Compound; Symmetry; System; expt.; Method; Néel temperature by the fit to orders [K]
MnO2; I4/m; transition: Néel; Néel temperature 24.5 K (α, bulk); r²SCAN+U fit to orders, Monte Carlo; 106
O₄TcTi; I4₁md; transition: Néel; -; r²SCAN fit to orders, Monte Carlo; 108
Cu3GeSi2O9; Pmma; transition: Néel; -; r²SCAN+U fit to orders, Monte Carlo; 16